Simulation summary

| compound | case | functional | remark | Ti 2p3/2 core-level binding energy (CLBE, Fermi-level reference, aligned to one measured peak) [eV] |
|---|---|---|---|---|
| clean TiN(100) | surface Ti atom (bonded to 5 N, and to O of the adsorbate; 0.2 Å above the adsorbate-free surface's top heavy atom) beside intact adsorbed acetone, at a coverage of 0.86/nm² | PBEsol ΔSCF on r²SCAN+rVV10 geometries | its lab check passed, but had no case like this; its calibration, in a metal, may not carry over | 455.41 |